Calculated properties

germanium carbide (P4$_2$/mnm, no. 136) was studied in GFN1-xTB (tight binding), where its bulk modulus equals 152 GPa.
Within rVV10, TaNbSnTe6 (Cm) is found to have a bulk modulus of 33 GPa.
Within LDA, InAlSe$_3$ (R3m, no. 160) is found to have a bulk modulus of 38 GPa.
TaTi$_2$Mo$_5$ (P4$_2$/mmc, no. 131) was studied in PBEsol, where its bulk modulus equals 225 GPa.